Computed values

Gd2V2O7 (Fd-3m)
functional: r²SCAN+U
average volume of gadolinium atoms by Bader partitioning: 13.8 Å³
average volume of vanadium atoms by Bader partitioning: 7.0 Å³
average volume of oxygen atoms by Bader partitioning: 12.4 Å³